DFT results

I41/amd ScVO4(100) on P3121 BaZnO2(10-10); r2SCAN+rVV10; separation work 1.46 J m⁻²; shortest nearest-neighbor distance across the interface 1.94 Å; interface dipole barrier 1.89 eV
Pnma SnSe(100) on F-43m InSb(111)A; r2SCAN+rVV10; separation work 0.483 J m⁻²; shortest nearest-neighbor distance across the interface 3.01 Å